## Si: the Si(001) surface with 2 O and 4 H added, and 2 Si removed, structure 54592c
r2SCAN meta-GGA results
total energy change from the initial state: -0.68 eV